According to PBEsol with a finer k-mesh on r²SCAN+rVV10 geometries, a RuAl(110)/Pca2_1-HfO₂(001)/RuAl(110) heterostructure under short-circuit boundary conditions (8 cation planes thick, CsCl-type RuAl strained to fit the film, abrupt single-domain model, polarization counted from cubic fluorite, polarized from bottom to top, with one O moved from the film's outermost layer into the electrode at the top interface, one per 79 Å², neutral cell) (remark: the same calculation in r2SCAN+rVV10 missed its lab check) has an energy to move that O into the electrode of 2.25 eV.